Computed values

Compound  Space group  System  Method  Strain energy [meV per atom]  Tension-positive uniaxial stress [GPa]
HfMoN$_2$  Imm2, #44  -0.5% uniaxial strain along [100]  PET-OMat-S (machine-learned potential)  0.303  -1.718